## monoclinic Ti2Fe3Pt4(001) (C2/m), 23.0-Å-thick slab
r2SCAN results
remark: doubtful
density of states within about 0.2 eV of the Fermi level: 0.653 states/eV per atom
spin polarisation near the Fermi level: -22.76 %
largest spin moment on one atom: 3.338 μB

## V2Mo5 (C2/m)
r2SCAN results
density of states within about 0.2 eV of the Fermi level: 0.526 states/eV per atom